Calculated properties

Formula & Symmetry & System & Method & Remark & Result \\
\hline
MoSeTe & P6$_{3}$mc, no. 186 & - & HSE06@PBE & - & theoretical E$_{g}$ 1.1 eV \\
hafnium diselenide & C2/m, no. 12 & - & optB88-vdW & - & cell volume per atom 26 Å3/atom \\
LaZn$_{2}$GaGe & Cmme, no. 67 & antimony dopant on a germanium site, 1 out of 6 & SOGGA & doubtful: it includes the strain energy of another functional's geometry & ΔE$_{sub}$ 0.6 eV \\
Pt$_{6}$IrFe & I4/mmm & - & DFT (r2SCAN) & - & density of states N(E) averaged over approximately E$_{F}$ ± 0.2 eV 0.674 states/eV per atom; spin polarization near E$_{F}$ 10.50 %; arithmetic mean of the Voigt and Reuss shear moduli 99.80 GPa; Young's modulus (Voigt–Reuss–Hill average) 266.3 GPa; c$_{11}$ 375.4 GPa; c$_{12}$ 233.3 GPa \\